Calculated properties

- a-InGaZnO4 at a low density of 5.53 g/cm³, Zn atom (bonded to 5 O; 3.20 Å from the defect) at interstitial H (charge -1; as a hydroxyl; nearest metals In at 2.5 Å, In at 2.7 Å, Ga at 2.9 Å, In at 3.0 Å and Ga at 3.0 Å): r2SCAN (remark: such values missed their lab check; a learned potential made the glass; it may ionize in a larger cell; metals trap two of the electrons, and in HSE06 such forms are almost never as stable as charge +1) ⁶⁷Zn quadrupole coupling C_Q (eQV_zz/h) 16.1 MHz, asymmetry parameter of the nuclear quadrupole interaction 0.58